DFT results

hexagonal NaMn6Ge6 (space group P6/mmm, #191)
functional: DFT (PBE)
formation energy: -0.1 eV/atom

tetragonal La3SbSe3 (space group P4/nmm, #129)
functional: r²SCAN+rVV10
formation energy: -2.1 eV/atom

Ni2CuB (space group Cmcm)
functional: DFT (r2SCAN)
formation energy: -0.1 eV/atom

tetragonal ThNI (space group P4/nmm, #129)
functional: optB88-vdW
formation energy: -1.9 eV/atom